Calculated properties

| formula | symmetry | system | method | result |
|---|---|---|---|---|
| SrNiPdP2 | I-4m2, tetragonal | - | DFT (r2SCAN) | states at the Fermi level per eV per atom of its element (Sr 4d) 0.25; states at the Fermi level per eV per atom of its element (Ni 3d) 0.76; states at the Fermi level per eV per atom of its element (Pd 4d) 0.30; states at the Fermi level per eV per atom of its element (P 3p) 0.31 |
| Rh3Zn2 | P4/mmm, tetragonal | - | DFT (r2SCAN) | bulk modulus 210 GPa |
| ScZrW4 | F-43m, cubic | - | DFT (r2SCAN) | interband ε2 (0.5 eV) 64; interband ε2 (0.75 eV) 70; interband ε2 (1 eV) 44; interband ε2 (1.25 eV) 31; interband ε2 (1.5 eV) 27; interband ε2 (2 eV) 32 |
| Bi2Se4Cl7 | P-1, triclinic | - | r2SCAN+rVV10 | mean Bader charge (Bi) 1.75 e; mean Bader charge (Se) 0.19 e; mean Bader charge (Cl) -0.61 e |
| Sr2RhAuAl4 | Amm2, orthorhombic | - | DFT (r2SCAN) | mean Bader basin volume (Sr) 20.6 Å³; mean Bader basin volume (Rh) 36.8 Å³; mean Bader basin volume (Au) 37.5 Å³; mean Bader basin volume (Al) 16.5 Å³ |
| Li2InCrO4 | I-4m2, tetragonal | - | r2SCAN+U | electron mass (in the ab plane) 0.67 m_e |
| Mg2TiO4 | P4122 | - | DFT (r2SCAN) | mean Bader charge (Mg) 1.75 e; mean Bader charge (Ti) 2.34 e; mean Bader charge (O) -1.46 e |
| MgPa8S17 | C2/m, monoclinic | - | DFT (r2SCAN) | magnetisation 0.16 T; spin polarisation at Fermi level 100 % |
| Bi2Se3 | P21/m | - | r2SCAN shifted to the HSE06 gap+SOC | calculated onset above band gap 0.19 eV; onset of direct absorption at 10 per μm 1.34 eV; direct absorption at 589 nm 40 per μm; efficiency of an ideal solar cell 0.5 μm thick by direct absorption 18.7 % |
| Cr5Rh6Ir | Immm | - | DFT (r2SCAN) | electrons per atom (filled shells, Cr 3d) 4.9; band centre from the Fermi level (filled shells, Cr 3d) -1.98 eV; electrons per atom (filled shells, Rh 4d) 8.2; band centre from the Fermi level (filled shells, Rh 4d) -2.90 eV; electrons per atom (filled shells, Ir 5d) 7.8; band centre from the Fermi level (filled shells, Ir 5d) -3.64 eV |
| HfZr2Ru5Si2 | P4/mbm, tetragonal | - | DFT (r2SCAN) | electrons per atom (filled shells, Si 3p) 2.7; band centre from the Fermi level (filled shells, Si 3p) -4.60 eV |
| Ba4LaMg5 | P4/mmm | - | DFT (r2SCAN) | resistivity times mean free path along worst axis 30.7 ×10⁻¹⁶ Ω m²; spin polarisation of current -6 % |
| Na2BaCoV2O8 | P-3, trigonal | - | r2SCAN+U | other spins edge below the valence band top 0.54 eV; other spins edge above the conduction band bottom 0.45 eV |
| CrB-type YCo | - | - | DFT (r2SCAN) | calculated band gap 0.0 eV |
| PdAgZn5 | Imma | - | DFT (r2SCAN) | formation energy -0.2 eV/atom |
| LaZnInS3 | Pnma, orthorhombic | - | DFT (r2SCAN) | hole mass (along c) 0.59 m_e; hole mass (along b) 0.74 m_e; hole mass (along a) 0.86 m_e |
| Ba6RhAs2I3 | C2/m, monoclinic | - | r2SCAN+rVV10 | nearest neighbours (Ba–Rh) 3.09 Å; nearest neighbours (Ba–As) 3.23 Å; nearest neighbours (Ba–I) 3.64 Å |
| Nb3NiC | Cmcm, orthorhombic | - | DFT (r2SCAN) | elastic constant (C44) 99.8 GPa; elastic constant (C55) 111 GPa; elastic constant (C66) 90.6 GPa |
| CaHfNi10 | Pmmm | - | DFT (r2SCAN) | quadrupole coupling size (Hf) 1987 MHz; highest NQR line (Hf) 425 MHz |
| Yb2CoIr3 | R-3m, rhombohedral | - | DFT (r2SCAN) | nearest neighbours (Co–Ir) 2.57 Å; nearest neighbours (Yb–Ir) 2.99 Å |
| AgAlSn | P21/m, monoclinic | - | DFT (r2SCAN) | nearest neighbours (Ag–Al) 2.71 Å; nearest neighbours (Sn–Sn) 3.02 Å |
| PtCu2Au | P4/mmm, tetragonal | - | DFT (r2SCAN) | states at the Fermi level per eV per atom of its element (Pt 5d) 0.24; states at the Fermi level per eV per atom of its element (Cu 3d) 0.14; states at the Fermi level per eV per atom of its element (Au 5d) 0.070 |
| NiSnO3 | R3c | 119Sn Mössbauer spectrum | DFT (r2SCAN) | isomer shift against CaSnO3 or SnO2 (Sn) 0.23 mm/s; quadrupole splitting (Sn) -0.25 mm/s; field gradient Vzz (Sn) 2.96 ×10²¹ V/m²; field gradient's asymmetry (Sn) 0.00 |
| PdV2O6 | C2/c, monoclinic | - | DFT (r2SCAN) | bulk modulus 59 GPa |
| FeTe6O13 | P-1, triclinic | - | hybrid DFT (HSE06) | calculated band gap 2.6 eV |
| C16H12F3NO4S | P-1, triclinic | - | r2SCAN+rVV10 | nearest neighbours (C–H) 1.08 Å; nearest neighbours (C–O) 1.21 Å; nearest neighbours (C–F) 1.34 Å; nearest neighbours (C–C) 1.38 Å; nearest neighbours (C–N) 1.39 Å; nearest neighbours (O–S) 1.43 Å |
| ZrTiCS | P-6m2, hexagonal | - | DFT (r2SCAN) | mean Bader basin volume (Zr) 12.4 Å³; mean Bader basin volume (Ti) 9.0 Å³; mean Bader basin volume (C) 14.3 Å³; mean Bader basin volume (S) 20.3 Å³ |
| Ge4P3 | R-3m | - | r2SCAN+rVV10 | electrons per atom (filled shells, Ge 4s) 1.6; band centre from the Fermi level (filled shells, Ge 4s) -7.87 eV; electrons per atom (filled shells, Ge 4p) 2.3; band centre from the Fermi level (filled shells, Ge 4p) -4.65 eV; electrons per atom (filled shells, P 3p) 3.5; band centre from the Fermi level (filled shells, P 3p) -4.08 eV |
| Sr3Rh3P | C2/m, monoclinic | - | DFT (r2SCAN) | absorption of a small sphere in water (400 to 700 nm) 17 μm²/μm³; absorption of a small sphere in water (700 to 1350 nm) 6.4 μm²/μm³ |
| Hf2In2C | R-3m, rhombohedral | - | DFT (r2SCAN) | mean interband ε2 from 800 to 2500 nm 19 |
| Sr2Re6S11 | R-3c, rhombohedral | - | DFT (r2SCAN) | hole mass (in the ab plane) 1.2 m_e; hole mass (along c) 1.3 m_e |
| ZnGa12Al6 | R-3, rhombohedral | - | DFT (r2SCAN) | volume 18 Å³/atom |